First-principles data

* RbH2S3 (#1): r²SCAN+rVV10 magnetic moment 0.00 μ_B/atom